DFT results

At the r²SCAN+rVV10 level, trigonal Sc₂IrSbI₂ (space group P3m1) (without spin polarization) shows a volumetric mass density of 6.24 g/cm³ and an E_coh per atom of 4.73 eV/atom.

According to r2SCAN, RuIr2Zn9 (space group P-3m1) has a volumetric mass density of 10.92 g/cm³, an E_hull (compound itself excluded from the hull) of 123 meV/atom, an E_coh per atom of 2.94 eV/atom and a density of states at the Fermi energy of 0.39 per eV per atom.

At the r2SCAN level, hexagonal Ba₃H (space group P6₃22) shows a volumetric mass density of 3.81 g/cm³, an E_coh per atom of 2.32 eV/atom and a density of states at the Fermi energy of 0.38 per eV per atom.

At the r²SCAN+rVV10 level, trigonal CrTe₂ (space group P3m1) shows a volumetric mass density of 6.56 g/cm³, an E_coh per atom of 3.24 eV/atom and a density of states at the Fermi energy of 0.499 per eV per atom.

According to r2SCAN, NaCaC3 (space group I213) has a volumetric mass density of 2.11 g/cm³ and an E_coh per atom of 5.17 eV/atom.

At the r²SCAN+rVV10 level, Mg2RuCl6 (space group C2/m) shows a volumetric mass density of 3.17 g/cm³, an E_hull (compound itself excluded from the hull) of 41 meV/atom and an E_coh per atom of 3.69 eV/atom.

At the r²SCAN+U level, rhombohedral Ti₉V₁₅O₅₆ (space group R3) shows a volumetric mass density of 2.74 g/cm³ and an E_hull (compound itself excluded from the hull) of 26 meV/atom.

At the r²SCAN+U level, monoclinic Co₅MnAu₆O₁₂ (space group C2/m) shows a volumetric mass density of 10.64 g/cm³ and an E_hull (compound itself excluded from the hull) of 23 meV/atom.

According to r2SCAN, Fe5AsTe3 (space group P4mm) has a volumetric mass density of 6.56 g/cm³, an E_hull (compound itself excluded from the hull) of 62 meV/atom, an E_coh per atom of 3.72 eV/atom and a density of states at the Fermi energy of 0.40 per eV per atom.

At the r2SCAN level, monoclinic RuOF₂ (space group Cc) shows a volumetric mass density of 5.41 g/cm³, an E_hull (compound itself excluded from the hull) of -4 meV/atom and an E_coh per atom of 4.38 eV/atom.

According to r2SCAN, monoclinic Pd₄AuIn (space group C2/m) has a volumetric mass density of 12.73 g/cm³, an E_hull (compound itself excluded from the hull) of 18 meV/atom, an E_coh per atom of 4.06 eV/atom and a density of states at the Fermi energy of 0.39 per eV per atom.

According to r2SCAN, CaPb2Bi2 (space group R-3m) has a volumetric mass density of 8.26 g/cm³, an E_hull (compound itself excluded from the hull) of -15 meV/atom, an E_coh per atom of 2.84 eV/atom and a density of states at the Fermi energy of 0.06 per eV per atom.

According to r²SCAN+U+rVV10, trigonal CrOF (space group P3̄) has a volumetric mass density of 4.50 g/cm³ and an E_hull (compound itself excluded from the hull) of 65 meV/atom.

According to r2SCAN, rhombohedral Li₄IrPtGa₂ (space group R3m) has a volumetric mass density of 8.62 g/cm³, an E_coh per atom of 3.67 eV/atom and a density of states at the Fermi energy of 0.277 per eV per atom.

At the r2SCAN level, orthorhombic CsRh₃PtGe₃ (space group Cmme) shows a volumetric mass density of 8.29 g/cm³, an E_coh per atom of 4.76 eV/atom and a density of states at the Fermi energy of 0.325 per eV per atom.

According to r2SCAN, trigonal La₂TeO₆ (space group P321) has a volumetric mass density of 5.95 g/cm³, an E_hull (compound itself excluded from the hull) of 29 meV/atom and an E_coh per atom of 5.73 eV/atom.

According to r2SCAN, beta-GaS (space group P6₃/mmc) has a volumetric mass density of 3.74 g/cm³. In the lab, it shows a density of 3.86 g/cm³ (298 K).

At the r2SCAN level, cubic Ac₂AsSe (space group Fd3̄m) shows a volumetric mass density of 7.76 g/cm³, an E_hull (compound itself excluded from the hull) of -16 meV/atom, an E_coh per atom of 5.14 eV/atom and a density of states at the Fermi energy of 0.34 per eV per atom.

At the r²SCAN+D4 level, trigonal LiBiSI₂ (space group P3m1) shows a volumetric mass density of 5.17 g/cm³.

According to r2SCAN, tetragonal Pt₃In₅ (space group P4/nmm) has a volumetric mass density of 11.54 g/cm³, an E_hull (compound itself excluded from the hull) of 34 meV/atom, an E_coh per atom of 4.21 eV/atom and a density of states at the Fermi energy of 0.36 per eV per atom.

According to r2SCAN, orthorhombic NiIr₂Sn₃ (space group Cmmm) has a volumetric mass density of 11.67 g/cm³, an E_hull (compound itself excluded from the hull) of 49 meV/atom, an E_coh per atom of 4.99 eV/atom and a density of states at the Fermi energy of 0.32 per eV per atom.

According to r2SCAN, rhombohedral AlRuO₃ (space group R32) has a volumetric mass density of 6.18 g/cm³, an E_hull (compound itself excluded from the hull) of 103 meV/atom and an E_coh per atom of 5.77 eV/atom.

According to r²SCAN+rVV10, FeSi-type CoSi has a volumetric mass density of 6.90 g/cm³, an E_hull (compound itself excluded from the hull) of -111 meV/atom, an E_coh per atom of 5.41 eV/atom and a density of states at the Fermi energy of 0.14 per eV per atom. When it is measured, the density is 6.6 g/cm³ (cubic).

According to r2SCAN, hexagonal Ca₂AuSi₃ (space group P6/mmm) has a volumetric mass density of 4.71 g/cm³, an E_hull (compound itself excluded from the hull) of 10 meV/atom, an E_coh per atom of 4.28 eV/atom and a density of states at the Fermi energy of 0.22 per eV per atom.